{"compound": "α-cristobalite SiO₂(101) at a hydroxyl coverage of 4.9 nm⁻² (one OH per silanol Si)", "system": "reaction O-BCl2* + H2 → O-BHCl* + HCl (co-reactant's ligand exchange; following O-H* + BCl3 → O-BCl2* + HCl; the grafted B is bonded to one O of the surface), 1.63 nm² cell", "method": "HSE06-D3(BJ)//r2SCAN+rVV10 with a CCSD(T) cluster correction", "remark": "r2SCAN+rVV10 missed its lab check on barriers", "activation barrier (from the adsorbed state) [eV]": 1.84, "transition-state energy (relative to the separated reactants) [eV]": 1.76, "reverse barrier (from the adsorbed products) [eV]": 1.59, "overall barrier (largest rise from any state to a later one, desorption included) [eV]": 1.84}
{"compound": "hydrogen-terminated germanium (111) with one Ge-H bond per top-layer atom", "system": "etch step (*Ge)GeF3 + H2O(g) → *GeH + GeF3(OH)(g) (H2O breaking the last Ge-Ge back bond; once the site has reacted with 2 HF), 1.25 nm² cell", "method": "rev-vdW-DF2//r2SCAN+rVV10", "remark": "r2SCAN+rVV10 missed its lab check on barriers", "activation barrier (from the adsorbed state) [eV]": 1.71, "transition-state energy (relative to the separated reactants) [eV]": 1.41}
{"compound": "β-Si₃N₄(0001) (NH₂: 6.0/nm², NH: 6.0/nm²)", "system": "reaction N-H* + In(NMe2)3 → N-In(NMe2)2* + HNMe2 (first ligand exchange), 1.50 nm² cell", "method": "r2SCAN+rVV10", "remark": "this method missed its lab check on barriers", "activation barrier (from the adsorbed state) [eV]": 0.50, "transition-state energy (relative to the separated reactants) [eV]": -0.97, "reverse barrier (from the adsorbed products) [eV]": 0.83, "overall barrier (largest rise from any state to a later one, desorption included) [eV]": 0.57}
{"compound": "Si(100)-(2×1), with one Cl on each dimer atom", "system": "etch step (*Si)2SnCl2 + Cl(g) → (*Si)SnCl3 + *Si• (Cl• breaking the Sn-Si back bond, from the Sn side; once the site has reacted with 1 Cl2; Sn in place of the reacting Si atom), 1.18 nm² cell", "method": "rev-vdW-DF2//r2SCAN+rVV10", "remark": "r2SCAN+rVV10 missed its lab check on barriers; a structure isn't fully relaxed; includes the strain of a crowded layer; its electronic state is in doubt; semilocal DFT tends to lower or remove radicals' barriers", "activation barrier (from an intermediate) [eV]": 0.07, "reverse barrier [eV]": 1.19, "overall barrier (largest rise from any state to a later one) [eV]": 0.07}
{"compound": "clean (1̄11) facet of m-ZrO₂", "system": "ligand transfer O* + SiF4 → O-SiF3* + F*, which hands F to a top Zr atom (originally bonded to 6 O), 1.33 nm² cell", "method": "RPBE//r2SCAN+rVV10", "remark": "not checked against measurements; a higher saddle may lie on the way; the saddle covers only a later part of the step", "activation barrier (from the adsorbed state) [eV]": -0.02, "transition-state energy (relative to the separated reactants) [eV]": -0.48}